Calculated properties

a 4-atom W cluster on bare NiAl(110), lowest flat-lying form by r2SCAN+rVV10 => shortest W-W distance within the cluster 2.41 Å, shortest distance to a surface Ni atom 2.50 Å, net Bader charge on the cluster -1.16 e, net Hirshfeld spin moment on the cluster 0.0 μB, adhesion energy against the free cluster frozen in this shape (positive if bound) 11.24 eV
W3 cluster adsorbed on clean IrO2(110), most stable three-dimensional or standing geometry by r2SCAN+rVV10 (remark: may include a change of the surface itself; the thin slab distorts) => shortest W-W distance within the cluster 2.43 Å, shortest distance to a surface O atom 2.03 Å, net Bader charge on the cluster 2.99 e, net Hirshfeld spin moment on the cluster 1.7 μB, adhesion energy against the free cluster frozen in this shape (positive if bound) 13.24 eV